| compound | symmetry | theory | result | measured |
|---|---|---|---|---|
| ordered K$_{0.5}$Na$_{0.5}$Ta$_{0.5}$Nb$_{0.5}$O$_3$ | Pmmm | MACE-MPA-0 (machine-learned potential) | G$_{Hill}$ 101.4 GPa; isotropic Young's modulus in the Voigt–Reuss–Hill (VRH) scheme 254.8 GPa; ω$_{max}$(Γ) of the simulation cell 864.0 cm^-1; Voigt-Reuss-Hill Poisson ratio ν$_{VRH}$ 0.256; longitudinal acoustic velocity (polycrystalline average) 7.483 km/s; transverse acoustic velocity v$_T$ in polycrystalline form 4.284 km/s | - |
| Sn3SiO8 | C2/m | DFT-PBEsol | G$_{Hill}$ 105.6 GPa; isotropic Young's modulus in the Voigt–Reuss–Hill (VRH) scheme 270.6 GPa | - |
| NiMgF$_4$ | Cmmm | DFT-PBE | G$_{Hill}$ 43.78 GPa; isotropic Young's modulus in the Voigt–Reuss–Hill (VRH) scheme 114.3 GPa; largest local magnetic moment (spin contribution) 1.679 μB | - |
| ZnK₄AsP | R3m, #160 | DFT-PBEsol | G$_{Hill}$ 9.02 GPa; isotropic Young's modulus in the Voigt–Reuss–Hill (VRH) scheme 23.32 GPa; ω$_{max}$(Γ) of the simulation cell 385.0 cm^-1; ΔH$_{mix}$ relative to K$_4$ZnP$_2$ (R$\bar{3}$m) and K$_4$ZnAs$_2$ (R$\bar{3}$m) 0.781 meV per atom | - |
| MgZnSiGeO6 | R3 | MACE-MPA-0 (machine-learned potential) | G$_{Hill}$ 83.83 GPa; isotropic Young's modulus in the Voigt–Reuss–Hill (VRH) scheme 216.4 GPa; C$_{11}$ 365.4 GPa; C$_{12}$ 139.9 GPa; C$_{13}$ 74.57 GPa; C$_{33}$ 274.5 GPa | - |
| LiPbOI | C2/m | MACE-MPA-0 (machine-learned potential) | G$_{Hill}$ 6.88 GPa; isotropic Young's modulus in the Voigt–Reuss–Hill (VRH) scheme 18.29 GPa; Voigt-Reuss-Hill Poisson ratio ν$_{VRH}$ 0.330; longitudinal acoustic velocity (polycrystalline average) 2.220 km/s; transverse acoustic velocity v$_T$ in polycrystalline form 1.119 km/s; Debye temperature from elastic constants 124.5 K | - |
| Na$_2$O | Fm$\bar{3}$m | DFT-PBEsol | G$_{Hill}$ 32.22 GPa; isotropic Young's modulus in the Voigt–Reuss–Hill (VRH) scheme 79.18 GPa; C$_{11}$ 107.4 GPa; C$_{12}$ 19.25 GPa; C$_{44}$ 26.08 GPa; ω$_{max}$(Γ) of the simulation cell 350.8 cm^-1 | - |
| Ga4PAs2Sb | P-42m | GFN1-xTB (tight binding) | G$_{Hill}$ 27.93 GPa; isotropic Young's modulus in the Voigt–Reuss–Hill (VRH) scheme 72.47 GPa; C$_{11}$ 86.36 GPa; C$_{12}$ 45.67 GPa; C$_{13}$ 46.48 GPa; C$_{33}$ 86.76 GPa | - |
| Ti2PtNiSi2 | Pmc21 | PET-OMat-S+D3(BJ) (machine-learned potential) | G$_{Hill}$ 101.6 GPa; isotropic Young's modulus in the Voigt–Reuss–Hill (VRH) scheme 259.2 GPa; Voigt-Reuss-Hill Poisson ratio ν$_{VRH}$ 0.276; longitudinal acoustic velocity (polycrystalline average) 6.297 km/s; transverse acoustic velocity v$_T$ in polycrystalline form 3.502 km/s; Debye temperature from elastic constants 487.0 K | - |
| Sb2SeSI2 | Pmc21 | PET-MAD-S 1.6+D3(BJ) (machine-learned potential) | G$_{Hill}$ 10.15 GPa; isotropic Young's modulus in the Voigt–Reuss–Hill (VRH) scheme 26.05 GPa; ω$_{max}$(Γ) of the simulation cell 306.7 cm^-1; ΔH$_{mix}$ relative to SbSeI (Pnma) and SbSI (Pnma) 4.337 meV per atom; Voigt-Reuss-Hill Poisson ratio ν$_{VRH}$ 0.283 | - |
| SnZnO$_3$ | C2/m | SevenNet-l3i5 (machine-learned potential) | G$_{Hill}$ 30.66 GPa; isotropic Young's modulus in the Voigt–Reuss–Hill (VRH) scheme 80.58 GPa; Voigt-Reuss-Hill Poisson ratio ν$_{VRH}$ 0.314; longitudinal acoustic velocity (polycrystalline average) 4.580 km/s; transverse acoustic velocity v$_T$ in polycrystalline form 2.384 km/s; Debye temperature from elastic constants 327.3 K | - |
| ordered CdTe$_{0.75}$S$_{0.25}$ | Pm$\bar{3}$m | PET-OMat-S (machine-learned potential) | G$_{Hill}$ 23.06 GPa; isotropic Young's modulus in the Voigt–Reuss–Hill (VRH) scheme 59.82 GPa; ω$_{max}$(Γ) of the simulation cell 128.6 cm^-1; Voigt-Reuss-Hill Poisson ratio ν$_{VRH}$ 0.297; longitudinal acoustic velocity (polycrystalline average) 3.467 km/s; transverse acoustic velocity v$_T$ in polycrystalline form 1.864 km/s | - |
| ordered BiSbS$_{1.5}$Te$_{0.25}$Se$_{1.25}$ | Pm | MACE-MPA-0+D3(BJ) (machine-learned potential) | G$_{Hill}$ 15.70 GPa; isotropic Young's modulus in the Voigt–Reuss–Hill (VRH) scheme 40.77 GPa; ω$_{max}$(Γ) of the simulation cell 276.5 cm^-1; ΔH$_{mix}$ relative to Bi$_2$Sb$_2$S$_3$Te$_3$ (R3m) and Bi$_2$Sb$_2$S$_3$Se$_3$ (R3m) 5.750 meV per atom; Voigt-Reuss-Hill Poisson ratio ν$_{VRH}$ 0.298 | - |
| Nb$_2$Ti$_4$C$_3$N$_3$ | Pm | PET-OMAD-S (machine-learned potential) | G$_{Hill}$ 163.5 GPa; isotropic Young's modulus in the Voigt–Reuss–Hill (VRH) scheme 405.6 GPa; Voigt-Reuss-Hill Poisson ratio ν$_{VRH}$ 0.241 | - |
| ordered PbMo$_{0.5}$W$_{0.5}$O$_4$ | I$\bar{4}$ | PET-OMat-S (machine-learned potential) | G$_{Hill}$ 22.87 GPa; isotropic Young's modulus in the Voigt–Reuss–Hill (VRH) scheme 61.49 GPa; ω$_{max}$(Γ) of the simulation cell 853.4 cm^-1; ΔH$_{mix}$ relative to PbWO$_4$ (I41/a) and PbMoO$_4$ (I41/a) 0.491 meV per atom; Voigt-Reuss-Hill Poisson ratio ν$_{VRH}$ 0.345; longitudinal acoustic velocity (polycrystalline average) 3.641 km/s | - |
| Al5GaN4AsP | P3 | PBE+D3 | G$_{Hill}$ 74.58 GPa; isotropic Young's modulus in the Voigt–Reuss–Hill (VRH) scheme 187.3 GPa; ω$_{max}$(Γ) of the simulation cell 721.5 cm^-1; Voigt-Reuss-Hill Poisson ratio ν$_{VRH}$ 0.256; Vickers hardness predicted by an empirical model 11.26 GPa; longitudinal acoustic velocity (polycrystalline average) 7.881 km/s | - |
| Al$_4$ScYN$_6$ | Cm | DFT-PBE | G$_{Hill}$ 78.45 GPa; isotropic Young's modulus in the Voigt–Reuss–Hill (VRH) scheme 203.6 GPa; Voigt-Reuss-Hill Poisson ratio ν$_{VRH}$ 0.298 | - |
| ordered Mg$_{0.25}$Cd$_{0.25}$Zn$_{0.5}$O | Pm | MACE-MPA-0+D3(BJ) (machine-learned potential) | G$_{Hill}$ 31.22 GPa; isotropic Young's modulus in the Voigt–Reuss–Hill (VRH) scheme 85.96 GPa; ω$_{max}$(Γ) of the simulation cell 533.5 cm^-1; ΔH$_{mix}$ relative to MgZnO$_2$ (Pmc21) and CdZnO$_2$ (Pmc21) 16.25 meV per atom | - |
| Cd2Mg6Hg2S8TeSe | Pm | MACE-MPA-0 (machine-learned potential) | G$_{Hill}$ 15.63 GPa; isotropic Young's modulus in the Voigt–Reuss–Hill (VRH) scheme 42.27 GPa; ω$_{max}$(Γ) of the simulation cell 356.2 cm^-1; ΔH$_{mix}$ relative to Cd$_2$Hg$_8$S$_8$TeSe (Pm) and Cd$_2$Mg$_8$S$_8$TeSe (Pm) -1.222 meV per atom | - |
| In2Al2P3As | Cmm2 | DFT-PBE | G$_{Hill}$ 36.52 GPa; isotropic Young's modulus in the Voigt–Reuss–Hill (VRH) scheme 92.78 GPa; Voigt-Reuss-Hill Poisson ratio ν$_{VRH}$ 0.270; Vickers hardness predicted by an empirical model 5.515 GPa; longitudinal acoustic velocity (polycrystalline average) 5.463 km/s; transverse acoustic velocity v$_T$ in polycrystalline form 3.066 km/s | - |
| ZnHg$_2$Te$_3$ | Imm2 | DFT-PBE | G$_{Hill}$ 15.34 GPa; isotropic Young's modulus in the Voigt–Reuss–Hill (VRH) scheme 40.40 GPa; Voigt-Reuss-Hill Poisson ratio ν$_{VRH}$ 0.317; longitudinal acoustic velocity (polycrystalline average) 2.883 km/s; transverse acoustic velocity v$_T$ in polycrystalline form 1.494 km/s; Debye temperature from elastic constants 153.4 K | - |
| ordered In$_{0.8}$Al$_{0.2}$P$_{0.6}$Sb$_{0.4}$ | R3m | PET-MAD-S 1.6+D3(BJ) (machine-learned potential) | G$_{Hill}$ 25.88 GPa; isotropic Young's modulus in the Voigt–Reuss–Hill (VRH) scheme 67.56 GPa; C$_{11}$ 96.82 GPa; C$_{12}$ 40.05 GPa; C$_{13}$ 34.40 GPa; C$_{33}$ 109.7 GPa | - |
| zinc-blende Sn$_{0.5}$Ge$_{0.5}$ | - | GFN1-xTB (tight binding) | G$_{Hill}$ 22.42 GPa; isotropic Young's modulus in the Voigt–Reuss–Hill (VRH) scheme 60.33 GPa; C$_{11}$ 86.25 GPa; C$_{12}$ 54.39 GPa; C$_{44}$ 28.19 GPa; Voigt-Reuss-Hill Poisson ratio ν$_{VRH}$ 0.345 | - |
| ordered Cd$_{0.2}$Hg$_{0.8}$Te | R3m | Stillinger-Weber (force field) | G$_{Hill}$ 15.44 GPa; isotropic Young's modulus in the Voigt–Reuss–Hill (VRH) scheme 41.30 GPa; C$_{11}$ 65.03 GPa; C$_{12}$ 32.19 GPa; C$_{13}$ 29.92 GPa; C$_{33}$ 67.20 GPa | Cd0.2Hg0.8Te (alloy, F-43m): Young's modulus = 48.1 GPa (single crystal, (111) face, Bridgman-grown) |